Compound, Space group, Case, Theory, Remark, Surface energy [J/m2]
Ag2PbBeS4, I-4, (132) surface, r2SCAN+rVV10, perhaps lowered by a distortion, 0.64